Calculated properties

We ran r2SCAN with half a core hole on an O atom (neighbours In at 2.03 Å (which has 5 O), In at 2.05 Å (6 O), In at 2.08 Å (6 O)) in amorphous InGaZnO_x (In/Ga/Zn molar ratio 3/1/2) (undefected host, quenched structure no. 3, broadening width 1 eV, energies corrected to reproduce the experimental peak in ZnO) (remark: not checked against measurements; a learned potential made the glass) and found that its peak absorption cross section at the oxygen K edge (1st peak out of 3) is 1.16 Mb, its O K-edge absorption cross section at the 2nd of 3 peaks is 0.86 Mb and its O K-edge absorption cross section at the 3rd of 3 peaks is 0.43 Mb. When H_i near the a-HfO2/a-SiO2 interface (site in a-SiO2 at 0.7 Å from interface no. 2, bound to 1 O in the +1 state and to 1 Hf in the -1 state) is calculated with HISS (remark: one site in one model; shallow levels aren't counted; its depth differs with its charge), the stable charge state at the a-HfO2 VBM is 1 e and the stable charge q with the Fermi energy at the amorphous HfO2 conduction-band edge is -1 e. When the gas-phase reaction SiCl3OH → SiCl2O + HCl is calculated with CCSD(T)//ωB97M-V (remark: the same calculation in ωB97M-V missed its lab check on main-group barriers; the saddle lies below the separated products), the ΔH‡_298 (single step) is 252.0 kJ/mol. We ran HSE06 ΔSCF on r2SCAN+rVV10 geometries on a Cl atom (in Cl3Zr; bonded to Zr; accepting an H bond from O; Cl-Zr 2.46 Å) of the adsorbed product of the step O-H* + ZrCl4 → O-ZrCl3* + HCl on hydroxylated α-Al2O3(0001) slab carrying 15.3 bridging OH groups per square nanometer of surface (coverage = 0.73/nm2) (remark: its lab check passed, but had no case like this; the product may have lower forms) and found that its Cl 2p3/2 core-level binding energy (CLBE, from the surface's pre-adsorption vacuum level, aligned to one measured peak) is 202.38 eV. When gaseous ZrC17H34O6 in the saturated vapor over solid Zr2(C8H13O3)2(OiPr)6 (C8H13O3 has SMILES CC([O-])=CC(=O)OC(C)(C)C) (molecular crystal, space group P-1, 2 formula units per primitive cell) is calculated with PBE0-D4//rev-vdW-DF2 (remark: the same calculation in rev-vdW-DF2 missed its lab check on differences between like compounds; melting and decomposition are ignored; this method overstates metal-organics' vapor pressures, on average over tenfold; a very soft mode may overstate the entropy and pressure), the mole fraction at the temperature giving a vapor pressure of 1 Torr is 0.40. When the process e⁻ + HfCl3(OSiH3) → HfCl3 + SiH3O⁻ (dissociative attachment, gas phase) is calculated with PBE0-D3(BJ)//ωB97X-D3(BJ) (remark: not checked against measurements), the 0 K thermochemical limit for the reaction is 2.87 eV. We ran r2SCAN+rVV10 on an O atom (in OH; bonded to H, and to Ti of the surface; accepting an H bond from O) of reacted H2O2 (split into OH (on Ti) and OH (on Si and Ti)) on bare C54-phase TiSi2(001) (coverage = 0.64/nm2) (remark: the thin slab distorts; the surface is metastable, as it has a lower form; other products may be lower) and found that its r(O-H) is 0.96 angstrom, its interatomic distance of the O-Ti bond (adsorbate to substrate) is 1.89 angstrom, its d(H···A) of the H-bond accepted from O is 1.78 angstrom and its z coordinate relative to the highest non-hydrogen atom of the slab without adsorbate is 1.8 angstrom. We ran r2SCAN meta-GGA on Gd-substituted Al0.67Sc0.33N in the rocksalt structure (Gd cation-site fraction 4.17%) (zero external stress, random alloy modelled by one Al30Sc16Gd2N48 SQS) (remark: the same calculation in r2SCAN+rVV10 missed its lab check) and found that its energy referenced to the wurtzite polymorph is 200.4 meV per formula unit. We ran r2SCAN on r2SCAN+rVV10 geometries on an O atom (in CO; bonded to C) of reacted Mo(CO)6 (split into C5MoO5 (on Ge) and CO (on Ge)) on unpassivated germanium (100) in the p(2×2) tilted-dimer structure (coverage = 0.78/nm2) (remark: other products may be lower) and found that its Bader effective charge of oxygen in the ground state is -1.07 e. When the gas-phase dissociation NMe2⁺ → MeN=CH2 + H⁺ (parent molecule: dimethylaminyl radical) is calculated with ωB97M-V//ωB97X-D3(BJ) (remark: not checked against measurements; a ground state's spin is unsure; the ion is taken intact, though it has a lower isomer), the ΔE_diss(0 K) is 6.09 eV. We ran r2SCAN + T-matrix and Boltzmann transport on Sc on Si's site in β-Si3N4 in P63/m (charge -1, no free-carrier scattering, 1e20 defects/cm³, averaged over directions) (remark: this method missed its lab check on dopants that give free carriers; the defect's scattering is probably a little low; this method makes the pure crystal's conductivity far too high) and found that its lattice thermal conductivity at 300 K with a boundary scattering length of 20 nm is 16.9 W/mK, its lattice thermal conductivity at 300 K with a boundary scattering length of 100 nm is 30.5 W/mK and its lattice thermal conductivity at 300 K with a boundary scattering length of 1000 nm is 50.0 W/mK. When trimethoxy(propyl)silane adsorbed on Cu2O(100) surface bearing 5.6 bridging OH groups per nm², representing the native oxide of copper (1.43 nm² supercell, gas pressure 10 Pa) is calculated with transition-state theory on r2SCAN+rVV10 (remark: not checked against measurements), the base-10 logarithm of the equilibrium fractional coverage of the intact adsorbate at 250 °C, without reactions is -5.2. When In2LiPt in Fm-3m, #225 (structure optimized with r2SCAN) is calculated with r2SCAN + Boltzmann transport with a constant mean free path (remark: not checked against measurements), the transverse orbital magnetoresistance ratio averaged over three axes for field times mean free path of 100 T nm is 1.0 %, the transverse orbital magnetoresistance ratio averaged over three axes for field times mean free path of 1000 T nm is 25 %, the longitudinal orbital MR (three-axis average, field × mean free path = 100 T nm) is 0.86 % and the longitudinal orbital MR (three-axis average, field × mean free path = 1000 T nm) is 20 %. We ran r2SCAN+rVV10 + harmonic transition-state theory on rescaled rev-vdW-DF2 geometries and vibrations on inward diffusion of N at the Al-terminated θ-CuAl2(001) surface (the most weakly bound atom of an adsorbed layer of 5.5 N atoms/nm² (4 per cell), with the others left on the surface, from its most stable site on the surface to that up to 2.15 Å deep) (remark: not checked against measurements; the saddle leads to a state with a displaced host atom) and found that its common logarithm of the first-order rate constant (s⁻¹) at 200 °C is -7.2, its common logarithm of the first-order rate constant (s⁻¹) at 300 °C is -3.7 and its common logarithm of the first-order rate constant (s⁻¹) at 400 °C is -1.2. We ran LAK on r2SCAN geometries on a Zn atom (neighbours O at 1.89, 1.95 and 2.01 Å; nearest metal Ga at 2.62 Å; 2.51 Å from the defect) at an O vacancy holding one H (charge 0; as H on metal; the missing O was bonded to 2 Ga and 1 Zn; nearest metals Ga at 1.6 Å, Ga at 1.9 Å, Zn at 2.5 Å, Zn at 3.0 Å and Zn at 3.3 Å) in amorphous gallium-zinc oxide (1:1 Ga:Zn) (remark: not checked against measurements; a learned potential made the glass; the isotropic part lacks core polarization; this form is never the stable one in HSE06) and found that its ⁶⁷Zn isotropic hyperfine parameter A_iso is 105 MHz, its smallest-magnitude ⁶⁷Zn A-tensor principal component is 91.0 MHz, its intermediate-magnitude principal component of the zinc-67 hyperfine interaction is 94.0 MHz and its largest-magnitude ⁶⁷Zn A-tensor principal component is 128 MHz. We ran PBE0-D3(BJ)//ωB97X-D3(BJ) on the gas-phase dissociative ionization e⁻ + TiCp(NMe2) → TiCp + NMe2⁺ + 2 e⁻ (remark: not checked against measurements; a ground state's spin is unsure; the ion is taken intact, though it has a lower isomer) and found that its 0 K thermochemical limit for the reaction is 12.25 eV. When a free-standing (001) film of 6 cation layers cut from polar orthorhombic (Pca21) Hf0.5Zr0.5O2 (polar axis c, Hf and Zr in alternate planes, with 2 × (OH⁻ added on the positive face and H⁺ added on the negative face) per 26 Å² cell, faces named by its polarization as cut) is calculated with LDA on r2SCAN+rVV10 geometries (remark: not checked against measurements; the film left that phase as it relaxed, and what it became depends on the search; rough, as the bare film leaves this phase), the energy of reaction of the pristine film with H2O, per charge pair formed on its faces (negative if exothermic) is -2.792 eV. When the reaction [Cu(H2O)4]⁺ + C6H4N3⁻ ⇌ [Cu(C6H4N3)(H2O)] + 3 H2O in aqueous solution (ligand, in any protonation state: benzotriazole) is calculated with DLPNO-CCSD(T)/CBS//B3LYP-D4 plus ωB97M-V/SMD solvation with no outer waters (remark: the same calculation in ωB97M-V/SMD missed its lab check; the method's mean absolute error on like measurements is 9.5 log units), the base-10 logarithm of the binding constant K at 25 °C is 16.1. When a free-standing 0.67 nm thick (110) film of tungsten in Im-3m, #229 (3 layers of atoms, upper face decorated with ordered hydrogen adatoms at an areal density of 7 nm⁻²) is calculated with r2SCAN meta-GGA, the optimized spacing between layers 1 and 2, counted from the top surface is 2.196 angstrom and the optimized spacing between layers 2 and 3, counted from the top surface is 2.173 angstrom. When the reaction Ru(dmbd)(CO)3 → Ru(dmbd)(CO)3* (between the inhibitors; Ru(dmbd)(CO)3 = tricarbonyl(2,3-dimethylbutadiene)ruthenium) at a full inhibitor layer of ethanol (bound by EtOH → C2H5O* + ½ H2; 5.7 per nm²), less one molecule per cell, on bare (0001) face of ruthenium (1.57 nm² supercell) is calculated with optB88-vdW//r2SCAN+rVV10 (remark: not checked against measurements; the inhibitors move aside, over an unknown barrier; the top may be a constrained point on the way into the layer), the saddle-point energy relative to the isolated reactants is 1.23 eV and the barrier height measured from the adsorbed state is 1.78 eV. We ran r2SCAN on r2SCAN+rVV10 geometries on a Si atom (bonded to 4 Cl) of gaseous silicon tetrachloride (SiCl4) (free gas-phase molecule) and found that its Bader effective charge of silicon in the ground state is 2.91 e and its net Bader charge of the core-ionized silicon atom, core-hole charge included is 2.38 e. We ran LAK on r2SCAN geometries on the 96 O atoms in a-InGaZnO4 model prepared by cooling at 270 K/ps (defect-free quenched configuration #7) (remark: such values missed their lab check; a learned potential made the glass) and found that its mean absolute ¹⁷O quadrupolar coupling constant C_Q over all sites is 3.52 MHz, its average magnitude of C_Q(¹⁷O) for the 46 O atoms bonded to 3 metals is 4.61 MHz and its average magnitude of C_Q(¹⁷O) for the 48 O atoms bonded to 4 metals is 2.54 MHz. When CCHCHC* on Al/Ir-terminated IrAl(110) is calculated with r2SCAN+rVV10//rev-vdW-DF2 (remark: the same calculation in rev-vdW-DF2 missed its lab check), the formation energy w.r.t. CH4(g) + H2(g) is 5.66 eV. When the Σ57 (445)[1-10] symmetric tilt grain boundary in fcc Cu is calculated with r2SCAN meta-GGA (remark: not checked against measurements; a lower structure may exist; the cut leaves faces that lie above the crystal's plain ones; may depend on the cell's size), the ideal work of separation is 2.94 J m⁻².